Simulation summary

Task: estimate the r2SCAN result for an interstitial Ar atom in ordered inverse spinel zinc orthostannate (space group P4122) (remark: the guest may have taken a host atom's site; this charge state isn't settled).
Answer: r_min(Ar–Zn), charge state q = +3 2.58 Å